rev-vdW-DF2 gives substitutional Ir on the Si site 0.6 Å below the Ni-terminated δ-Ni2Si(100) surface (indexed with b < a < c) (remark: this method missed its lab check on pure metals) a segregation energy ΔE_seg referenced to a like site 3.5 Å beneath the surface (negative values favour this site) of -0.36 eV.
rev-vdW-DF2 predicts that *HCOOH → *COOH + *H on CH2CHCH2*-precovered Mo(321), 2.7 CH2CHCH2* nm⁻² (supercell area of 1.11 nm²) (remark: this method missed its lab check on clean surfaces' barriers; the barrier may be too high, as the path starts above the reactants' lowest state; any barrier to entering the layer is left out) has a transition-state energy relative to the gas-phase reactant of -1.04 eV.